DFT results

Crystal; Space group; lab value; Method; r2SCAN gap without SOC [eV]
MgHgS2; P3m1; -; r²SCAN; 1.16
CaSnGeO5; C2/c, no. 15; -; r²SCAN; 3.43
RbSiH3; P21/m; -; r²SCAN; 2.29
FrTaN2; I-42d, no. 122; -; r²SCAN; 2.51
Rb2CdBr3Cl; Immm, no. 71; -; r²SCAN; 3.23
CsNa2AgCl4; Cmcm; -; r²SCAN; 3.86
PbFCl-type YSF; -; -; r²SCAN; 1.77
Sn2P2Se6; P2_1/c, no. 14; band gap = 1.73 eV (single crystal); r²SCAN; 1.38
CdC2O4·3H2O; P-1; -; r²SCAN; 4.06
Ag2SiAs2; I-42d; -; r²SCAN; 0.35
C8H5F3O2; P2_1/c, no. 14; -; r²SCAN; 3.71
K2RhBr5; Cmcm, no. 63; -; r²SCAN; 0.96
Cu2ZnSiSe4; Pmn21; band gap = 2.2 eV (wurtz-stannite, indirect, E parallel to c, extrapolated to 0 K); r²SCAN; 0.92
PbAl2Sb2O7; R32, no. 155; -; r²SCAN; 3.22
K5AgSb2; R-3m, no. 166; -; r²SCAN; 1.34
C10H6ClNO; P2_1/c, no. 14; -; r²SCAN; 2.58